First-principles data

ErMo₁₅C₈ (space group P1, no. 1), isolated Er solute atom / GGA-PBEsol / dissolution energy of the dopant: 0.16 eV / dopant solution energy at the solubility limit: 1.00 eV / change in supercell volume induced by a single dopant atom: 7.2 Å^3